Calculated properties

1. Mn-Rh-Ga compound MnRh3Ga2 in No. 10: r²SCAN magnetic moment 0.78 μB per atom
2. Rh-Pt compound RhPt4 in No. 166, point defect Pd_{Pt} (next to 12 Pt), 1 in 28: HSE12s density of states within about 0.4 eV of the Fermi level 1.079 states/eV per atom
3. IrAsTe in Pmn21, (100) surface, 9.8 Å film: GGA-PBEsol work function 4.93 eV
4. TiW2 in I4/mmm, (110) surface, 11.1 Å film: GGA-PBEsol density of states within about 0.2 eV of the Fermi level 0.937 states/eV per atom
5. magnesium hafnium carbide MgHf2C in No. 194, neutral point defect V_{Mg}, 32-atom cell: HSE12 density of states within about 0.4 eV of the Fermi level 0.405 states/eV per atom
6. Mg-Au-Cu compound Mg4Au3Cu in No. 166, point defect Pt_{Au} (14-fold site), 1 in 12: r2SCAN+SOC (remark: doubtful: it includes the strain energy of another functional's geometry) substitution energy -0.53 eV
7. B3P2Sb in No. 156, neutral point defect V_{P} (site 4 of 4), 48-atom cell: HSE net spin moment of the cell 1 μB
8. VRuNiGa in I-4m2: r²SCAN formation energy -0.38 eV per atom
9. La-Zn-In compound LaZn2In, (001)-cut slab, about 8 Å thick (on the ordered crystal's own axes), with Sn for the outermost In: HSE density of states within about 0.2 eV of the Fermi level 0.211 states/eV per atom
10. Bi2CN17 in No. 1, middle pair: DD-r2SCANH calculated widest gap near the Fermi level 2.533 eV, calculated gap between filled and empty levels 2.533 eV, net spin moment of the cell 2 μB, largest spin moment on one atom 0.412 μB
11. manganese rhodium arsenide MnRhAs in No. 186, neutral point defect Rh_{Mn}, 36-atom cell: GGA-PBEsol density of states within about 0.4 eV of the Fermi level 0.541 states/eV per atom, spin polarisation near the Fermi level -11.08 %, net spin moment of the cell 37.54 μB, largest spin moment on one atom 3.469 μB
12. gallium phosphide, point defect Pt_{Ga}, 1 in 27: OFR2 (remark: doubtful) net spin moment of the cell 0.248 μB, largest spin moment on one atom 0.064 μB
13. LaAuZn2Ge in I4mm, (100) surface, 4.2 Å film: TM (remark: doubtful: it includes the strain energy of another functional's geometry) surface energy 1.40 J/m²
14. Ba-Ca-Zn compound BaCa4Zn in No. 123: PET-OMAD-S (machine-learned potential) volume 37.0 Å³ per atom
15. erbium titanium silicide ErTiSi in No. 129: v2-sregTM magnetic moment 1.03 μB per atom
16. (010) ordered Cd0.4Zn0.6S surface in No. 8, 3.9 Å film: HSE mean distance to the nearest neighbour 2.301 Å, distance between the film's outermost nuclei 2.638 Å, shortest distance between two atoms 2.255 Å